Simulation summary

crystal & space group & system & measured & method & result \\
\hline
ScCu$_{2}$LuS$_{4}$ & P3m1 & temperature: 300 & - & r2SCAN meta-GGA & c-axis κ$_{lat}$ at 300 K from first-principles Boltzmann transport (r²SCAN) 2.87 W m-1 K-1 \\
PtSiS & R3m & temperature: 300 & - & r2SCAN+D4 & c-axis κ$_{lat}$ at 300 K from first-principles Boltzmann transport (r²SCAN) 44.77 W m-1 K-1 \\
beryllium silicon nitride (BeSiN$_{2}$) & P-4m2 & temperature: 300 & - & r2SCAN meta-GGA & c-axis κ$_{lat}$ at 300 K from first-principles Boltzmann transport (r²SCAN) 172.84 W m-1 K-1 \\
aluminum nitride (AlN) & - & temperature: 300, grain: 20 & thermal conductivity 285 W/(m K) (hexagonal) & r2SCAN meta-GGA & c-axis κ$_{lat}$ at 300 K from first-principles Boltzmann transport (r²SCAN) 311.42 W m-1 K-1 \\
CsTe$_{2}$O$_{6}$ & R-3m & temperature: 300 & - & r2SCAN meta-GGA & c-axis κ$_{lat}$ at 300 K from first-principles Boltzmann transport (r²SCAN) 2.52 W m-1 K-1 \\
CsSbTe4 & P21/c & temperature: 300 & - & r2SCAN+rVV10 & c-axis κ$_{lat}$ at 300 K from first-principles Boltzmann transport (r²SCAN) 0.43 W m-1 K-1 \\
BeZn$_{2}$O$_{3}$ & Imm2 & temperature: 300 & - & r2SCAN meta-GGA & c-axis κ$_{lat}$ at 300 K from first-principles Boltzmann transport (r²SCAN) 20.68 W m-1 K-1 \\
IrGeAs & Pmn2$_{1}$ & temperature: 300 & - & r2SCAN+rVV10 & c-axis κ$_{lat}$ at 300 K from first-principles Boltzmann transport (r²SCAN) 24.05 W m-1 K-1 \\
As$_{2}$Te$_{2}$Se & P2$_{1}$/c & temperature: 300 & - & r2SCAN+rVV10 & c-axis κ$_{lat}$ at 300 K from first-principles Boltzmann transport (r²SCAN) 1.15 W m-1 K-1 \\
Cd$_{2}$RaSb$_{2}$ & Pnma & temperature: 300 & - & r2SCAN+rVV10 & c-axis κ$_{lat}$ at 300 K from first-principles Boltzmann transport (r²SCAN) 0.70 W m-1 K-1 \\
InBeAsTe & R3m & temperature: 300 & - & r2SCAN+rVV10 & c-axis κ$_{lat}$ at 300 K from first-principles Boltzmann transport (r²SCAN) 16.22 W m-1 K-1; increase in lattice thermal conductivity on isotopic purification at 300 K (dispersion-corrected r2SCAN) 4.0 % \\
AcRhC2 & P41 & temperature: 300 & - & r2SCAN meta-GGA & c-axis κ$_{lat}$ at 300 K from first-principles Boltzmann transport (r²SCAN) 8.73 W m-1 K-1 \\
ordered Mg$_{0.25}$Cd$_{0.75}$Sb$_{2}$ & C222 & temperature: 300 & - & r2SCAN+rVV10 & c-axis κ$_{lat}$ at 300 K from first-principles Boltzmann transport (r²SCAN) 1.90 W m-1 K-1 \\
ordered BeTe$_{0.5}$Se$_{0.5}$ & I-42d & temperature: 300 & - & r2SCAN+rVV10 & c-axis κ$_{lat}$ at 300 K from first-principles Boltzmann transport (r²SCAN) 44.75 W m-1 K-1 \\
AlInO$_{3}$ & P6$_{3}$/mmc & temperature: 300 & - & r2SCAN meta-GGA & c-axis κ$_{lat}$ at 300 K from first-principles Boltzmann transport (r²SCAN) 26.32 W m-1 K-1 \\
LiMg2InSb4 & Pc & temperature: 300 & - & r2SCAN meta-GGA & c-axis κ$_{lat}$ at 300 K from first-principles Boltzmann transport (r²SCAN) 1.54 W m-1 K-1 \\
c-boron nitride & - & temperature: 300 & thermal conductivity 600 W/(m K) (cubic, 300 K) & r2SCAN+rVV10 & c-axis κ$_{lat}$ at 300 K from first-principles Boltzmann transport (r²SCAN) 867.87 W m-1 K-1 \\
Se$_{5}$S & C2/c & temperature: 300 & - & r2SCAN+rVV10 & c-axis κ$_{lat}$ at 300 K from first-principles Boltzmann transport (r²SCAN) 0.42 W m-1 K-1 \\
MgHg3As16 & P1 & temperature: 300 & - & r2SCAN meta-GGA & c-axis κ$_{lat}$ at 300 K from first-principles Boltzmann transport (r²SCAN) 0.56 W m-1 K-1 \\
SnRhSbO$_{6}$ & P4$_{2}$nm & temperature: 300 & - & r2SCAN meta-GGA & c-axis κ$_{lat}$ at 300 K from first-principles Boltzmann transport (r²SCAN) 43.56 W m-1 K-1 \\
ordered Ge$_{0.75}$Si$_{0.25}$O$_{2}$ & C2/m & temperature: 300 & - & r2SCAN meta-GGA & c-axis κ$_{lat}$ at 300 K from first-principles Boltzmann transport (r²SCAN) 31.15 W m-1 K-1 \\
BiNiLa & F-43m & temperature: 300 & - & r2SCAN meta-GGA & c-axis κ$_{lat}$ at 300 K from first-principles Boltzmann transport (r²SCAN) 3.40 W m-1 K-1 \\
SnZnCs$_{2}$Te$_{4}$ & C2/c & temperature: 300 & - & r2SCAN+rVV10 & c-axis κ$_{lat}$ at 300 K from first-principles Boltzmann transport (r²SCAN) 0.21 W m-1 K-1 \\
orthorhombic tungsten dioxide & Pnma & temperature: 300 & - & r2SCAN meta-GGA & c-axis κ$_{lat}$ at 300 K from first-principles Boltzmann transport (r²SCAN) 20.85 W m-1 K-1 \\